Computed values

In2Ga2As3Sb (Cm) by LDA → computed E_gap 0.00 eV